Simulation summary

ordered Cd0.5Hg0.5Br2 in P-4m2, #115 ((001) in-plane biaxial strain of +1.5%, no out-of-plane cell relaxation) was studied in HSE06@PBE, where its calculated direct gap E_g,dir equals 2.800 eV.

Within HSE06@PBE, ordered Sn1.5Ge1.5N4 in C2, #5 (uniaxial strain ε = -0.5% along [100]) is found to have a calculated direct gap E_g,dir of 1.880 eV.

ordered In0.5Ga0.5S0.25Se0.75 in P3m1, #156 (+1% equibiaxial strain in (0001)) was studied in r2SCAN+D3(BJ), where its calculated direct gap E_g,dir equals 0.884 eV.

Within rev-vdW-DF2, ordered Sn0.5Ge0.5S0.5Se0.5 in Pmc2_1, #26 (uniaxial strain ε = +0.5% along [001]) is found to have a calculated direct gap E_g,dir of 1.081 eV.